(110)-oriented W with a (2×1) superstructure of O in threefold hollows (one O per two surface W atoms), HfCl4 adsorbed, A = 1.13 nm² per cell by rev-vdW-DF2//r2SCAN+rVV10 (remark: not checked against measurements) → adsorption energy of the intact molecule, negative when bound -1.76 eV